First-principles data

Q: What does r²SCAN molecular dynamics give for the recoil ejection of Au from the surface of clean Au(100) surface (outermost gold atom, bonded to 8 Au neighbors in the surface, launched outward along the normal with 4.465 eV, 1.35 nm² surface cell at 0 K, one trajectory)?
A: The kinetic energy of the Au along the normal (at 24.9 fs) is 4.14 eV, the kinetic energy of the Au along the normal (at 52.64 fs) is 3.48 eV, the kinetic energy of the Au along the normal (at 83.38 fs) is 2.71 eV, the kinetic energy of the Au along the normal (at 112.35 fs) is 2.06 eV, the kinetic energy of the Au along the normal (at 154.35 fs) is 1.34 eV and the kinetic energy of the Au along the normal (at 202.35 fs) is 0.81 eV.